* KZnBe3AsTe3 [P3m1]: r2SCAN meta-GGA shear modulus 31 GPa, Young's modulus 76 GPa